First-principles data

We ran RPBE on r²SCAN geometries on platinum diffusion by exchange with a vacancy in Ru₂Al₃ in I4/mmm (on Ru's site, paired with a vacancy of Ru) (remark: the same calculation in r2SCAN missed its lab check; an upper bound) and found that its activation energy of diffusion at a fixed vacancy concentration is 2.95 eV.
We ran optB86b-vdW on r²SCAN geometries on potassium diffusion by exchange with a vacancy in RuTi in Pm3̄m (on Ru's site, paired with a vacancy of Ru) (remark: the same calculation in r2SCAN missed its lab check) and found that its activation energy of diffusion at a fixed vacancy concentration is 3.43 eV.
When antimony diffusion by exchange with a vacancy in NbC in Fm3̄m (on Nb's site, paired with a vacancy of Nb) is calculated with PBEsol on r²SCAN geometries (remark: the same calculation in r2SCAN missed its lab check; the ideal crystal is unstable in this method), the activation energy of diffusion at a fixed vacancy concentration is 4.99 eV.
We ran RPBE on r²SCAN geometries on gallium diffusion by exchange with a vacancy in HfN in Fm3̄m (on Hf's site, paired with a vacancy of Hf) (remark: the same calculation in r2SCAN missed its lab check) and found that its activation energy of diffusion at a fixed vacancy concentration is 2.85 eV.
We ran DFT (r2SCAN) on Hf migration by the vacancy mechanism in TiSi in Pnma (on Ti's site, paired with a vacancy of Ti, axes b < c < a) (remark: this method missed its lab check) and found that its activation energy of diffusion at a fixed vacancy concentration is 3.45 eV.
When Li migration by the vacancy mechanism in NbB2 in P6/mmm (on Nb's site, paired with a vacancy of Nb) is calculated with RPBE on r²SCAN geometries (remark: the same calculation in r2SCAN missed its lab check), the activation energy of diffusion at a fixed vacancy concentration is 5.71 eV.